Simulation summary

formula; symmetry; functional; C11 [GPa]; C12 [GPa]; C13 [GPa]; C22 [GPa]; C23 [GPa]; C33 [GPa]
Ca7Rh20B14; Fmmm; r2SCAN meta-GGA; 344; 123; 110; 318; 121; 400